{"compound": "Sc2TiRuAl2", "space_group": "I4mm, #107", "method": "GGA-PBEsol", "vL (polycrystal) [km/s]": 6.407, "speed of sound (shear waves, polycrystal) [km/s]": 3.612, "Debye temperature from elastic constants [K]": 466.7}